Computed values

With GGA-PBEsol, we obtain for Nb₂PtAl₃ (Cmmm, no. 65) (remark: without LO-TO splitting) a highest optical phonon frequency at Γ of 340 cm⁻¹. With r²SCAN, we obtain for YTl2BiSeS3 (Pm) (remark: without LO-TO splitting) a highest optical phonon frequency at Γ of 248 cm⁻¹.